Simulation summary

- Mn4Nb2O9 in P-3c1: r2SCAN+D3 (remark: D3 may have made this false) unit-cell edge length a 5.307 angstrom, c lattice constant 14.226 angstrom [measured: a = 5.335, c = 14.32 Å (Nb2Mn4O9 type)]